First-principles data

Formula	Symmetry	System	Method	Volume [Å³/atom]
TiNi3Zn2 intermetallic	P4/mmm	-	r2SCAN+SOC	12.1
AuAg2In intermetallic	I4/mmm	-	r2SCAN+rVV10	18.0
Pd2PtSn intermetallic	P4/mmm	-3% isotropic strain within the (001) plane	r2SCAN	15.7
beryllium mercury sulfide (BeHgS2)	R3m	-	r2SCAN	19.7